Simulation summary

amorphous In-Zn oxide (In:Zn = 2:1), In atom (bonded to 6 O; 3.96 Å from the defect) at an O vacancy (charge +2; the missing O was bonded to 4 In; nearest metals In at 2.4 Å, In at 2.5 Å, In at 2.5 Å, In at 2.7 Å and Zn at 3.5 Å) by LAK on r²SCAN geometries (remark: such values missed their lab check, which had only other elements; a learned potential made the glass) → quadrupole coupling C_Q of ¹¹⁵In 93 MHz
amorphous In-Ga oxide (In:Ga = 2:1), In atom (bonded to 6 O; 3.92 Å from the defect) at an O vacancy (charge 0; the missing O was bonded to 2 In and 1 Ga; nearest metals Ga at 1.6 Å, In at 1.9 Å, In at 2.6 Å, Ga at 3.1 Å and In at 3.6 Å) by LAK on r²SCAN geometries (remark: such values missed their lab check, which had only other elements; a learned potential made the glass) → quadrupole coupling C_Q of ¹¹⁵In -203 MHz
amorphous In-Ga-Zn-O (In:Ga:Zn = 2:1:3), In atom (bonded to 5 O at 2.09 to 2.25 Å), defect-free, quenched sample 6 by LAK on r²SCAN geometries (remark: such values missed their lab check, which had only other elements; a learned potential made the glass) → quadrupole coupling C_Q of ¹¹⁵In 119 MHz
non-crystalline In-Zn oxide of metal composition In:Zn = 5:1, In atom (bonded to 4 O; 3.16 Å from the defect) at two interstitial H from a split H2 (charge 0; as one H on metal and a hydroxyl; the metals nearest to either H are In at 1.8 Å, Zn at 2.3 Å, Zn at 2.4 Å, In at 2.8 Å and In at 2.8 Å) by LAK on r²SCAN geometries (remark: such values missed their lab check, which had only other elements; a learned potential made the glass) → quadrupole coupling C_Q of ¹¹⁵In 295 MHz